Computed values

Hf1 Se4 Te1 (space group C2/m), 2D sheet, 3 layers / optB88-vdW / me*: 0.13 m_e
Au2 Ba1 Ca1 Sb2 (space group P-3m1), neutral Au monovacancy, 24-atom cell / DFT-LDA / calculated ε(lowest unoccupied) − ε(highest occupied): 0.000 eV
TaRuAu (space group I4mm), (110) surface, 4.7 Å film / HSE06 hybrid DFT / calculated band gap Eg: 0.0 eV
SrCa2Cu3O6 (space group C2/m) / DFT (PBEsol) / formation enthalpy: -1.8 eV per atom
Nb1 O6 Sn1 Ta1 (010) (space group Cm), 3.8 Å film / DFT (PBEsol) / ionization potential (IP): 6.6 eV
Al1 Ga2 In2 Sb5 (space group I-4m2), Ga-site Zn, 1 in 6 / DFT (PBEsol) / substitution energy: 0.4 eV
As1 Be1 Li1 (11-20) (space group P63mc), 7.7 Å film / HSE06 hybrid DFT / electron affinity (EA): 2.8 eV
Co4 Fe4 Ni1 Pt1 (010) (space group Amm2), 3.6 Å film / HSE06 hybrid DFT (remark: doubtful: it includes the strain energy of another functional's geometry) / surface energy: 1.9 J/m^2